In experiments on Na2TeO4 (orthorhombic, Pbcn), the density is 4.28 g/cm³ (measured density). PBE predicts that Na₂TeO₄ (P2/c) has a crystallographic density D_x of 3.53 g/cc, an energy relative to competing phases of 60 meV/atom and an atomisation energy per atom of 3.78 eV atom⁻¹.
r2SCAN+rVV10 predicts that CuMnSe₂ (I-42d) has a net spin moment of 1.00 μB/atom.
r²SCAN gives SrLa₂Pt₃Bi₄ (I-42d) a net spin moment of 0.00 μB/atom.
G0W0 with spin-orbit coupling predicts that RbK4I4Br (I4/m) has a calculated electronic band gap of 6.28 eV.
HSE06 predicts that double perovskite Sr₂VMoO₆ has a largest local moment of 1.42 μB, a volume magnetization μ_0M of 0.00 T and a magnetic energy difference ΔE = E_other − E_FM (lowest-energy other order) of -39 meV per magnetic atom.
r²SCAN gives LaIr₂Al₂ (P4/nmm) a volume of 18.9 Å³/atom.
PBE predicts that Co2P-type MnFeP has a net spin moment of 0.80 μB/atom.
r2SCANh gives β-NaAlO₂ a net spin moment of 0.00 μB/atom.
r2SCAN+U gives Ba2Fe4Cr2O11 (C2) a largest local moment of 3.72 μB and a magnetic energy difference ΔE = E_other − E_FM (lowest-energy other order) of -237 meV per magnetic atom.
HSE06 gives BiAsTeSe₂ (P2₁/c) a calculated electronic band gap of 1.36 eV.
r²SCAN predicts that ThNiP₂ (P2₁/m) has a ΔE_f of -1.10 eV atom⁻¹.
r2SCAN+U predicts that Co₂FeSb₃O₁₂ (P2₁2₁2) has a crystallographic density D_x of 6.23 g/cc and an energy relative to competing phases of 49 meV/atom.
HSE06 predicts that HfTaTeI₇ (P-1) has a calculated lowest direct bandgap of 0.82 eV.
HSE06 with spin-orbit coupling gives Na₂PtH₄ (I4/mmm) a HSE06 band-gap energy (SOC included) of 2.96 eV, a spin splitting at the top of the valence band with the HSE06 hybrid functional of 0.000 meV, a HSE06 valence-band-edge Rashba constant of 0.00 eV Å, a spin splitting at the bottom of the conduction band with the HSE06 hybrid functional of 0.000 meV, a HSE06 Rashba coefficient α_R at the CBM of 0.00 eV Å and a valley splitting at the valence band maximum (HSE06) of 0.000 meV.
HSE06 gives LiAg3HfSe4 (P-43m) a calculated electronic band gap of 2.22 eV.
PBE gives TiFeH₆ (R-3) a crystallographic density D_x of 3.92 g/cc, an energy relative to competing phases of 265 meV/atom and an atomisation energy per atom of 2.90 eV atom⁻¹.